Compound & Symmetry & System & Functional & Remark & Activation energy of diffusion at a fixed vacancy concentration [eV] \\
\hline
cubic TiC & Fm$\bar{3}$m, No. 225 & vacancy-assisted osmium migration, replacing titanium, with a titanium-site vacancy as its partner & optB86b-vdW on r2SCAN geometries & the same calculation in r2SCAN missed its lab check; a lower path may be missing & 5.63 \\
cubic NiSi$_{2}$ & Fm$\bar{3}$m, No. 225 & vacancy-assisted sodium migration, replacing silicon, with a silicon-site vacancy as its partner & RPBE on r2SCAN geometries & the same calculation in r2SCAN missed its lab check & 1.22 \\
tetragonal Ti$_{2}$CN & I4$_{1}$/amd, No. 141 & vacancy-assisted tantalum migration, ordered-alloy cell, substitutional defect at Ti as a complex with a Ti monovacancy & PBEsol on r2SCAN geometries & the same calculation in r2SCAN missed its lab check & 4.74 \\
trigonal V$_{2}$N & P$\bar{3}$1m, No. 162 & vacancy-assisted magnesium migration, replacing vanadium, with a vanadium-site vacancy as its partner & r²SCAN & this method missed its lab check & 2.48 \\
cubic RuAl & Pm$\bar{3}$m, No. 221 & vacancy-assisted beryllium migration, replacing ruthenium, with a ruthenium-site vacancy as its partner & RPBE on r2SCAN geometries & the same calculation in r2SCAN missed its lab check; an upper bound & 1.93 \\
TiSi2 & Fddd & Ir migration by the vacancy mechanism, starting from Ir on Si's site and a vacancy of Si, whose lowest pair has Ir moved to Ti's site, axes a < b < c & PBEsol on r2SCAN geometries & the same calculation in r2SCAN missed its lab check & 0.16 \\
W2C & P-31m & Os migration by the vacancy mechanism, on W's site, paired with a vacancy of W & optB86b-vdW on r2SCAN geometries & the same calculation in r2SCAN missed its lab check & 2.43 \\
RuSi & Pm-3m & In migration by the vacancy mechanism, on Si's site, paired with a vacancy of Si & RPBE on r2SCAN geometries & the same calculation in r2SCAN missed its lab check & 1.92 \\
cubic IrAl & Pm$\bar{3}$m, No. 221 & vacancy-assisted lanthanum migration, replacing aluminum, with an aluminum-site vacancy as its partner & RPBE on r2SCAN geometries & the same calculation in r2SCAN missed its lab check; an upper bound & 1.72 \\
Nb4N3 & I4/mmm & Zr migration by the vacancy mechanism, on Nb's site, paired with a vacancy of Nb & r²SCAN & this method missed its lab check & 4.02 \\
cubic RhAl & Pm$\bar{3}$m, No. 221 & vacancy-assisted rhenium migration, replacing rhodium, with a rhodium-site vacancy as its partner & optB86b-vdW on r2SCAN geometries & the same calculation in r2SCAN missed its lab check & 4.36 \\
cubic ScAl & Pm$\bar{3}$m, No. 221 & vacancy-assisted iron migration, replacing scandium, with a scandium-site vacancy as its partner & optB86b-vdW on r2SCAN geometries & the same calculation in r2SCAN missed its lab check; may not be converged with the cell's size & 1.24 \\
NiAl & Pm-3m & Ir migration by the vacancy mechanism, starting from Ir on Al's site and a vacancy of Al, whose lowest pair has Ir moved to Ni's site & r²SCAN & this method missed its lab check; a lower, disordered structure isn't counted; an upper bound & 1.97 \\
WC & P-6m2 & Ga migration by the vacancy mechanism, on W's site, paired with a vacancy of W & RPBE on r2SCAN geometries & the same calculation in r2SCAN missed its lab check & 2.53 \\
hexagonal TaB$_{2}$ & P6/mmm, No. 191 & vacancy-assisted bismuth migration, replacing tantalum, with a tantalum-site vacancy as its partner & r²SCAN & this method missed its lab check; the ideal crystal is unstable in this method & 5.45 \\
orthorhombic ZrSi$_{2}$ & Cmcm, No. 63 & vacancy-assisted iridium migration, replacing Si, paired with a vacancy on the Si sublattice, axis lengths c < a < b & optB86b-vdW on r2SCAN geometries & the same calculation in r2SCAN missed its lab check & 1.73 \\
hexagonal MoC & P$\bar{6}$m2, No. 187 & vacancy-assisted silver migration, replacing molybdenum, with a molybdenum-site vacancy as its partner & optB86b-vdW on r2SCAN geometries & the same calculation in r2SCAN missed its lab check & 2.47 \\
Ru2Al3 & I4/mmm & Sc migration by the vacancy mechanism, on Ru's site, paired with a vacancy of Ru & r²SCAN & this method missed its lab check; a structure wasn't relaxed in its final electronic state; an upper bound & 2.70 \\
OsAl & Pm-3m & Co migration by the vacancy mechanism, on Os's site, paired with a vacancy of Os & RPBE on r2SCAN geometries & the same calculation in r2SCAN missed its lab check; an upper bound & 2.68 \\
tetragonal TiAl$_{3}$ & I4/mmm, No. 139 & vacancy-assisted yttrium migration, replacing aluminum, with an aluminum-site vacancy as its partner & RPBE on r2SCAN geometries & the same calculation in r2SCAN missed its lab check & 0.99 \\
orthorhombic Mo$_{2}$C & Pbcn, No. 60 & vacancy-assisted indium migration, substituting for Mo, with an Mo vacancy partner, cell setting a < c < b & RPBE on r2SCAN geometries & the same calculation in r2SCAN missed its lab check & 2.41 \\
NbAl3 & I4/mmm & Be migration by the vacancy mechanism, on Al's site, paired with a vacancy of Al & optB86b-vdW on r2SCAN geometries & the same calculation in r2SCAN missed its lab check & 1.21 \\
orthorhombic TiSi & Pnma, No. 62 & vacancy-assisted rhodium migration, on the Si site, paired with a V_Si, axes b < c < a & RPBE on r2SCAN geometries & the same calculation in r2SCAN missed its lab check; an upper bound & 1.83 \\
cubic TiN & Fm$\bar{3}$m, No. 225 & vacancy-assisted iridium migration, replacing nitrogen, with a nitrogen-site vacancy as its partner & RPBE on r2SCAN geometries & the same calculation in r2SCAN missed its lab check & 2.75 \\